Calculated properties

NEVPT2 predicts that monoclinic AlWReO8 (P2/m) has an energy of Cr³⁺'s ⁴T2 band of 1.89 eV and an energy of Cr³⁺'s ⁴T1(F) band of 2.96 eV.

r2SCAN predicts that rhombohedral Ti3Ta2Ag2C3 (R3m) has a volume of 13.7 Å³ per atom.

r²SCAN+rVV10 predicts that rhombohedral ordered Mg0.5Zn0.5O (R-3m) has a density of 5.36 g/cm³, an energy above competing phases of 38 meV/atom and a cohesive energy of 4.61 eV/atom.

r2SCAN gives trigonal KNaSO4 (P3m1) a computed band gap of 6.01 eV.

r²SCAN+rVV10 predicts that tetragonal MgCdSiSe4 (I-4) has a net moment of 0.00 μB per atom.

PBE predicts that AlIn3P2As2 grown anion-first on AlGa3As2Sb2 that is strained by −0.5% (remark: positive if it keeps its carrier in the second material) has a conduction band offset of 0.0539 eV.

PBEsol gives orthorhombic Ac2AsO2 (Cmce) a computed least direct gap of 1.01 eV.

r²SCAN+rVV10 predicts that SrSn3S4 (Cm) has an energy of formation of -1.01 eV per atom.

HSE06 gives orthorhombic Ba2PdO3 (Immm) a computed band gap of 1.68 eV.

PBEsol predicts that Fe2TiSi (Fm-3m) has an energy of formation of -0.78 eV per atom.

HSE06 gives TlScO2 (R-3m) a computed least direct gap of 1.75 eV.

r2SCAN gives NpNi2BN (Cmcm) (remark: the magnetic order is undecided) a net moment of 0.73 μB per atom.

PBEsol gives HfO2: monoclinic HfO2 with 2 N and 1 Si added, and 1 Hf and 1 O removed, structure 9062fe an energy from the start of -0.61 eV.

r2SCAN predicts that orthorhombic Ba2Br4·H2O (Pmm2) has an energy of formation of -1.99 eV per atom.

vdW-DF-cx gives PbMgGe2Cl14 (P-31c) a volume of 30.7 Å³ per atom.

r²SCAN with spin-orbit coupling predicts that WO3 (P63cm) has an overall share of the conduction edge's spins on one axis in r2SCAN of 50 % and a valley splitting of the valence edge in r2SCAN of 0.000 meV.

r2SCAN gives monoclinic Ag2Au3S5 (C2/m) an energy of formation of -0.12 eV per atom.

r2SCAN predicts that orthorhombic CsRbBa2F6 (Cmcm) has a net moment of 0.00 μB per atom.

the learned potential PET-MAD (on structures that it relaxed and DFT didn't) gives monoclinic Na3YCl6 (P21/c) (ion: Na, by: vacancy) a migration barrier for Na by vacancies, by a learned potential of 0.34 eV and a migration barrier for Na by vacancies in all three directions, by a learned potential of 0.37 eV.

the study of a defect (r²SCAN, against HSE06's band edges) predicts that H at an interstitial site in orthorhombic Cd4BeTe5 (Imm2) has a defect's formation energy in mid-gap, under the growth that favours it of 1.65 eV.

r²SCAN+rVV10 predicts that orthorhombic TaOsTe4 (Pmn21) has a density of 9.34 g/cm³, an energy above competing phases of 5 meV/atom, a cohesive energy of 4.78 eV/atom and a states at Fermi level of 0.36 per eV per atom.

r²SCAN+rVV10 gives tetragonal CdSb2O6 (P42/mnm) a net moment of 0.00 μB per atom.

G0W0@r²SCAN predicts that GaTeI (Pnnm) has a computed band gap by G0W0 of 2.82 eV.

r2SCAN gives tetragonal Ho2NiSb2 (P-4m2) (remark: 4f moments left out) a net moment of 0.00 μB per atom.